perturbation theory (r2SCAN) run on orthorhombic lithium gallium disulfide finished: high-frequency dielectric constant used as input to AMSET = 4.6
DFT-r2SCAN run on Ba4Ir3O10 (barium iridium oxide) (P2_1/c, #14) finished: formation energy from the elements = -2.0 eV/atom